Compound	Space group	System	Theory	Remark	Result
the gas-phase reaction AlH2(CH3CH(CH3)O) → AlH(CH3CH(CH3)O) + H	-	-	r2SCAN+rVV10//PBE0-D3(BJ)	not checked against measurements	reaction enthalpy ΔrH at T = 298 K 335.6 kJ/mol
a-InGaZnO4 with interstitial F	-	fluoride site in the -1 state, F–cation distances 1.88 Å (Ga) and 2.39 Å (In), EF at the CB edge, ref. ½F2	hybrid DFT (HSE06)	a learned potential made the glass; not checked against measurements; one site in one model; includes a lasting rearrangement of the glass	E_f (q = -1) -3.29 eV
GaN (gallium nitride)	#186	Se_N at the (11-20) prismatic stacking fault, R = 1/2[1-101], q = +1	PBEsol on r2SCAN geometries	not checked against measurements	ΔE_seg (site adjacent to the fault plane, nearest position, negative = segregation favored) -0.471 eV
an α-In2Se3-type monolayer of In2Se3	-	at -1% biaxial strain, relaxed from a polar start, fourfold metal below and sixfold above	r2SCAN+rVV10	not checked against measurements; another form is lower than the polar one	E_VBM − E_vac(top) at 0.26 of the way from Γ to M -6.644 eV; E_CBM at Γ w.r.t. the vacuum above the top surface -5.413 eV
gaseous ZrCl3(NSi2H6)	-	name: trichloro(disilylamido)zirconium	ωB97M-V//ωB97X-D3(BJ)	-	Zr 4d component of the MO hosting the attached electron after geometry relaxation of the anion 71 %; Cl 3p component of the MO hosting the attached electron after geometry relaxation of the anion 10 %; Zr 5s component of the MO hosting the attached electron after geometry relaxation of the anion 7 %; proportion of the additional electron's orbital in the relaxed negative ion not described by the free atoms' occupied shells 7 %; r.m.s. radius of the attached electron's orbital in the geometry-optimised anion 1.7 Å
rock salt titanium carbide	-	V_C-N_C associate, at the lowest point of the migration energy curve	RPBE	a rival form or path lies close; not checked against measurements	minimum principal component of the elastic dipole tensor (positive = expansive) -0.8 eV; P2, elastic dipole tensor eigenvalue with P1 ≤ P2 ≤ P3 (positive for expansion) -0.4 eV; largest principal value of the elastic dipole tensor (positive for lattice expansion) -0.4 eV
GaAs	F-43m	under a constant hydrostatic pressure of 8 GPa, in shear on (111) along [11-2], other stresses relaxed, stress and strain counted from the hydrostatic state	DFT (r2SCAN)	-	relative change in shear-plane spacing at 1.4% shear strain 0.0 %; relative change in shear-plane spacing at 3.5% shear strain 0.0 %; relative change in shear-plane spacing at 7% shear strain 0.1 %; relative change in shear-plane spacing at 10.5% shear strain 0.1 %; relative change in shear-plane spacing at 14% shear strain 0.1 %; relative change in shear-plane spacing at 17.5% shear strain 0.0 %
Os (osmium)	#194	substitutional Zr solute on the Os site at the (0001) deformation fault (I2)	DFT (r2SCAN)	-	QTAIM charge of Zr in the site adjacent to the fault plane 1.68 e; dNN(Zr), site closest to fault plane 2.772 Å; net atomic charge of Zr from Bader analysis, far from the fault 1.65 e; shortest interatomic distance to Zr at a site far from the fault 2.737 Å; defect relaxation volume away from the fault, in the bulk-like region 6.0 Å3
reaction NbCp(CO)4(g) + 2 SiHCl3(g) + 17/6 H2(g) → NbSi2(s) + 5/3 CH3CCH(g) + 4 CO(g) + 6 HCl(g)	-	-	rev-vdW-DF2	this method missed its lab check, putting depositions too far uphill	reaction energy (electronic) 8.94 eV; ΔrG at 200 °C, pi = 1 bar for every gas 4.47 eV; ΔrG at 300 °C, pi = 1 bar for every gas 3.58 eV; ΔrG at 400 °C, pi = 1 bar for every gas 2.71 eV
amorphous indium-gallium oxide (1:2 In:Ga)	-	H on metal at an O vacancy holding one H (charge +1)	LAK on r2SCAN geometries	such values missed their lab check, which had only other elements; a learned potential made the glass; some sites include a lasting rearrangement of the glass	mean magnitude of the ²H quadrupolar coupling constant C_Q over 6 sites 0.057 MHz; smallest ²H NMR quadrupolar coupling magnitude C_Q in a set of 6 sites 0.041 MHz; largest absolute ²H quadrupole coupling constant C_Q among 6 sites 0.071 MHz; ²H C_Q magnitude std. dev. (1σ, 6 sites) 0.011 MHz
transformation of H2O plus SiHBr(SiH3)2 into HBr plus SiH(OH)(SiH3)2 under aqueous conditions	-	purely implicit solvation in pure water, undissociated molecules at 1 M	ωB97M-V/C-PCM//B3LYP-D4	checked against only a few measurements	free energy of reaction ΔGr (T = 25 °C) 12.8 kJ/mol
RuBr2⁻ + CO⁺ ion-pair channel of gas-phase RuBr2(CO) under electron impact	-	-	CCSD(T)//ωB97X-D3(BJ)	not checked against measurements	Eth (thermochemical, 0 K) 12.51 eV
a free-standing (011) film of 6 cation layers cut from polar orthorhombic (Pca21) Hf0.5Zr0.5O2	-	polar axis c, Hf and Zr in alternate planes, bare	HSE06 on r2SCAN+rVV10 geometries	not checked against measurements	bulk energy of the parent phase with respect to monoclinic P21/c bulk 66.5 meV per cation
cubic In2O3 (space group Ia-3) in which H replaces 2.08% of the O atoms (9.5×10²⁰ cm⁻³)	-	neutral dopants on a regular lattice, r2SCAN cell of the dopant-free crystal, SOC off	LAK on r2SCAN geometries	not checked against measurements	VBM shift upon doping, with host-core alignment -0.025 eV; band-unfolding weight of the VBM state 96 %; H contribution to the valence band maximum 0.0 %; ΔE_CBM (doped minus undoped, host cores aligned) 0.198 eV; Bloch spectral weight of the CB edge 93 %; proportion of the CBM wavefunction residing on H 2.4 %
Ti adatom on single-layer 1T-HfS2	-	-	HSE06+D3(BJ)//r2SCAN+rVV10	the same calculation in r2SCAN+rVV10 missed its lab check on metal adatoms; may depend on the cell and k-mesh	adatom adsorption energy, E_ads = E(slab+atom) − E(slab) − E(atom) -3.995 eV
reaction Ru(C2H4)Cp(CO)2* → RuCp(CO)2* + C2H4* on Ru(10-11)	-	-	optB88-vdW//rev-vdW-DF2	the same calculation in rev-vdW-DF2 missed its lab check; a ligand is bound by another atom than usual; DFT didn't follow the whole path	energy barrier for the surface reaction from the adsorbed initial state 0.69 eV